Simulation summary

Calculations on TaCu (P4/mmm) with PBE+rVV10L yield an elastic stiffness constant C33 of 244.5 GPa and an elastic stiffness constant C44 of 104.3 GPa. With PBE, we obtain for Na2Se (sodium selenide) (#194) an elastic stiffness constant C33 of 26.58 GPa and an elastic stiffness constant C44 of 14.59 GPa.